DFT results

| compound | system | functional | remark | result |
|---|---|---|---|---|
| the gas-phase reaction HfCp2Cl2 + C6H5OH → Hf(OC6H5)Cp2Cl + HCl | second reactant: a molecular model of a phenolic hydroxyl; surface modeled: an oxidised carbon mask, or a resist | ωB97X-D3(BJ) | - | molar activation entropy from infinitely separated reactants along the singlet reaction path at 1 bar and 298 K -203.2 J/(mol K); ZPE correction to the singlet barrier height measured from the isolated reactants -0.6 kJ/mol |
| the gas-phase addition MoO2I2 + H2O → MoO(OH)2I2 | - | ωB97X-D3(BJ) | - | molar activation entropy from infinitely separated reactants along the singlet reaction path at 1 bar and 298 K -152.3 J/(mol K); ZPE correction to the singlet barrier height measured from the isolated reactants -0.6 kJ/mol |
| gas-phase reaction of RhCl(CO)2 with CH4 giving the oxidative-addition product RhH(CH3)Cl(CO)2 | - | ωB97X-D3(BJ) | - | molar activation entropy from infinitely separated reactants along the singlet reaction path at 1 bar and 298 K -137.0 J/(mol K); ZPE correction to the singlet barrier height measured from the isolated reactants -2.7 kJ/mol |
| gas-phase oxidative addition MoCp2 + Si2H6 → Mo(SiH3)2Cp2 | - | ωB97X-D3(BJ) | - | activation entropy ΔS‡ at 298 K and 1 bar (triplet pathway, relative to isolated reactants) -176.7 J/(mol K); ΔZPE‡ relative to separated reactants (triplet path) 8.7 kJ/mol |
| gas-phase ligand-exchange reaction BCl3 + SiH4 → BHCl2 + SiH3Cl | - | ωB97X-D3(BJ) | - | molar activation entropy from infinitely separated reactants along the singlet reaction path at 1 bar and 298 K -134.4 J/(mol K); ZPE correction to the singlet barrier height measured from the isolated reactants 11.3 kJ/mol |
| gas-phase silyl group transfer between AlH(CH3)2 and SiH4 producing Al(SiH3)(CH3)2 and H2 | - | ωB97X-D3(BJ) | - | molar activation entropy from infinitely separated reactants along the singlet reaction path at 1 bar and 298 K -140.6 J/(mol K); ZPE correction to the singlet barrier height measured from the isolated reactants 4.0 kJ/mol |
| gas-phase proton-transfer reaction WO2Cl2 + CH3OH → WO2(CH3O)Cl + HCl | - | ωB97X-D3(BJ) | - | molar activation entropy from infinitely separated reactants along the singlet reaction path at 1 bar and 298 K -160.0 J/(mol K); ZPE correction to the singlet barrier height measured from the isolated reactants -8.9 kJ/mol |
| gas-phase ligand-exchange reaction TiI4 + SiCl4 → TiClI3 + SiCl3I | - | ωB97X-D3(BJ) | - | molar activation entropy from infinitely separated reactants along the singlet reaction path at 1 bar and 298 K -165.8 J/(mol K); ZPE correction to the singlet barrier height measured from the isolated reactants 1.1 kJ/mol |
| gas-phase reaction SiCl(CH3)3 + SiH3NHSiH3 → Si(CH3)3(N(SiH3)2) + HCl | second reactant: a molecular model of an imide bridge; surface modeled: silicon nitride | ωB97X-D3(BJ) | - | molar activation entropy from infinitely separated reactants along the singlet reaction path at 1 bar and 298 K -200.3 J/(mol K); ZPE correction to the singlet barrier height measured from the isolated reactants 10.0 kJ/mol |
| the gas-phase ligand exchange SiF4 + SiH2Cl2 → SiClF3 + SiH2ClF | - | ωB97X-D3(BJ) | - | molar activation entropy from infinitely separated reactants along the singlet reaction path at 1 bar and 298 K -154.9 J/(mol K); ZPE correction to the singlet barrier height measured from the isolated reactants 2.4 kJ/mol |
| gas-phase oxidative addition Rh(C2H4)Cp + H2O → RhH(C2H4)Cp(OH) | - | ωB97X-D3(BJ) | - | molar activation entropy from infinitely separated reactants along the singlet reaction path at 1 bar and 298 K -153.2 J/(mol K); ZPE correction to the singlet barrier height measured from the isolated reactants 1.6 kJ/mol |
| gas-phase reaction Si(CH3)3(N(CH3)2) + Si(OH)(OSiH3)3 → Si(CH3)3(OSi(OSiH3)3) + HN(CH3)2 | second reactant: a molecular model of a lone silanol; surface modeled: silica | ωB97X-D3(BJ) | - | molar activation entropy from infinitely separated reactants along the singlet reaction path at 1 bar and 298 K -242.6 J/(mol K); ZPE correction to the singlet barrier height measured from the isolated reactants 15.5 kJ/mol |
| the gas-phase reaction MoOCl4 + Si(OCH3)(OSiH3)3 → MoO(CH3O)Cl3 + SiCl(OSiH3)3 | second reactant: a molecular model of a methoxy group; surface modeled: silica | ωB97X-D3(BJ) | - | molar activation entropy from infinitely separated reactants along the singlet reaction path at 1 bar and 298 K -239.1 J/(mol K); ZPE correction to the singlet barrier height measured from the isolated reactants 6.2 kJ/mol |
| gas-phase ligand exchange Pt(MeCp)(CH3)3 + BH3 → PtH(MeCp)(CH3)2 + BH2CH3 | - | ωB97X-D3(BJ) | - | molar activation entropy from infinitely separated reactants along the singlet reaction path at 1 bar and 298 K -164.0 J/(mol K); ZPE correction to the singlet barrier height measured from the isolated reactants 11.5 kJ/mol |
| gas-phase addition pathway from MoO2Br2 + CH3OH to MoO(CH3O)(OH)Br2 | - | ωB97X-D3(BJ) | - | molar activation entropy from infinitely separated reactants along the singlet reaction path at 1 bar and 298 K -166.2 J/(mol K); ZPE correction to the singlet barrier height measured from the isolated reactants -5.9 kJ/mol |
| the gas-phase ligand exchange MoH2Cp2 + Al(CH3)2Cl → MoHCp2Cl + AlH(CH3)2 | - | ωB97X-D3(BJ) | - | molar activation entropy from infinitely separated reactants along the singlet reaction path at 1 bar and 298 K -187.8 J/(mol K); ZPE correction to the singlet barrier height measured from the isolated reactants 1.2 kJ/mol |
| gas-phase protolysis Ir(MeCp)(chd) + CH3OH → Ir(CH3O)(chd) + MeCpH | MeCpH: 1-methylcyclopentadiene, chd: 1,3-cyclohexadiene | ωB97X-D3(BJ) | - | molar activation entropy from infinitely separated reactants along the singlet reaction path at 1 bar and 298 K -159.6 J/(mol K); ZPE correction to the singlet barrier height measured from the isolated reactants -11.0 kJ/mol |
| gas-phase abstraction Rh(Me-amd)(CO)2 + H → Rh(CH3NC(CH3)NCH2)(CO)2 + H2 | Me-amd: N,N'-dimethylacetamidinate | ωB97X-D3(BJ) | - | entropy of activation at 298 K and 1 bar (doublet pathway, from separated reactants) -99.5 J/(mol K); zero-point energy correction to the activation enthalpy from separated reactants (doublet pathway) -5.8 kJ/mol |
| gas-phase oxidative addition NbCp(CO)3 + Si2H6 → Nb(SiH3)2Cp(CO)3 | - | ωB97X-D3(BJ) | - | molar activation entropy from infinitely separated reactants along the singlet reaction path at 1 bar and 298 K -183.5 J/(mol K); ZPE correction to the singlet barrier height measured from the isolated reactants 7.2 kJ/mol |
| abstraction SiBr4(g) + SiCl3(g) → SiBr3(g) + SiBrCl3(g) | - | ωB97X-D3(BJ) | - | entropy of activation at 298 K and 1 bar (doublet pathway, from separated reactants) -146.4 J/(mol K); zero-point energy correction to the activation enthalpy from separated reactants (doublet pathway) -0.3 kJ/mol |
| gas-phase reaction of W(CO)5 with NH3 giving the oxidative-addition product WH(NH2)(CO)5 | - | ωB97X-D3(BJ) | - | molar activation entropy from infinitely separated reactants along the singlet reaction path at 1 bar and 298 K -138.5 J/(mol K); ZPE correction to the singlet barrier height measured from the isolated reactants -7.1 kJ/mol |
| gas-phase reaction Hf(CH3O)3Cp + SiH(NH2)3 → HfH(CH3O)3 + Si(NH2)3(cyclo[CHCHCHCHCH]) | second reactant: a molecular model of a hydride on nitride; surface modeled: silicon nitride | ωB97X-D3(BJ) | another of the model's groups binds in the highest saddle, which may lie too low | molar activation entropy from infinitely separated reactants along the singlet reaction path at 1 bar and 298 K -209.9 J/(mol K); ZPE correction to the singlet barrier height measured from the isolated reactants 7.9 kJ/mol |
| gas-phase proton-transfer reaction WCl6 + N2H4 → W(NH2NH)Cl5 + HCl | - | ωB97X-D3(BJ) | - | molar activation entropy from infinitely separated reactants along the singlet reaction path at 1 bar and 298 K -153.1 J/(mol K); ZPE correction to the singlet barrier height measured from the isolated reactants -4.2 kJ/mol |
| the gas-phase reaction Hf(CH3O)3Cp + Si(OH)(CH3)(OSiH3)2 → Hf(OSi(CH3)(OSiH3)2)(CH3O)3 + CpH | second reactant: a molecular model of a silanol beside a methyl; surface modeled: a low-k organosilicate | ωB97X-D3(BJ) | another of the model's groups binds in the highest saddle, which may lie too low | molar activation entropy from infinitely separated reactants along the singlet reaction path at 1 bar and 298 K -254.4 J/(mol K); ZPE correction to the singlet barrier height measured from the isolated reactants -4.0 kJ/mol |
| the gas-phase abstraction Ti(N(CH3)2)4 + H → Ti(CH3NCH2)(N(CH3)2)3 + H2 | - | ωB97X-D3(BJ) | - | entropy of activation at 298 K and 1 bar (doublet pathway, from separated reactants) -86.5 J/(mol K); zero-point energy correction to the activation enthalpy from separated reactants (doublet pathway) -5.5 kJ/mol |
| gas-phase reaction MoCl5 + SiH(NH2)3 → MoHCl4 + SiCl(NH2)3 | second reactant: a molecular model of a hydride on nitride; surface modeled: silicon nitride | ωB97X-D3(BJ) | - | entropy of activation at 298 K and 1 bar (doublet pathway, from separated reactants) -193.2 J/(mol K); zero-point energy correction to the activation enthalpy from separated reactants (doublet pathway) 4.4 kJ/mol |
| gas-phase ligand exchange SiH2I2 + SiH2Cl2 → SiH2ClI + SiH2ClI | - | ωB97X-D3(BJ) | - | molar activation entropy from infinitely separated reactants along the singlet reaction path at 1 bar and 298 K -173.3 J/(mol K); ZPE correction to the singlet barrier height measured from the isolated reactants 1.7 kJ/mol |
| the gas-phase reaction Ru(C2H5)Cp(CO) + Si(OH)(NH2)3 → RuH(OSi(NH2)3)(C2H5)Cp(CO) | second reactant: a molecular model of a silanol on nitride; surface modeled: silicon nitride | ωB97X-D3(BJ) | - | molar activation entropy from infinitely separated reactants along the singlet reaction path at 1 bar and 298 K -190.4 J/(mol K); ZPE correction to the singlet barrier height measured from the isolated reactants -3.6 kJ/mol |
| gas-phase ligand-exchange reaction MoO2Cl2 + Si2H6 → MoH(O)2Cl + SiH3SiH2Cl | - | ωB97X-D3(BJ) | - | molar activation entropy from infinitely separated reactants along the singlet reaction path at 1 bar and 298 K -156.8 J/(mol K); ZPE correction to the singlet barrier height measured from the isolated reactants 4.0 kJ/mol |
| gas-phase ligand exchange Ru(C2H5)Cp(CO)2 + SiH2Cl2 → RuCpCl(CO)2 + SiH2ClCH2CH3 | - | ωB97X-D3(BJ) | - | molar activation entropy from infinitely separated reactants along the singlet reaction path at 1 bar and 298 K -177.5 J/(mol K); ZPE correction to the singlet barrier height measured from the isolated reactants 0.8 kJ/mol |
| the gas-phase protolysis Pt(CH3)2(CO)2 + HCl → Pt(CH3)Cl(CO)2 + CH4 | - | ωB97X-D3(BJ) | - | molar activation entropy from infinitely separated reactants along the singlet reaction path at 1 bar and 298 K -144.2 J/(mol K); ZPE correction to the singlet barrier height measured from the isolated reactants 0.8 kJ/mol |
| gas-phase reaction CoCp(CO) + HOSiH2OSiH2OH → CoH(OSiH2OSiH2OH)Cp(CO) | second reactant: a molecular model of a pair of neighbouring silanols; surface modeled: silica | ωB97X-D3(BJ) | - | molar activation entropy from infinitely separated reactants along the singlet reaction path at 1 bar and 298 K -217.7 J/(mol K); ZPE correction to the singlet barrier height measured from the isolated reactants -1.8 kJ/mol |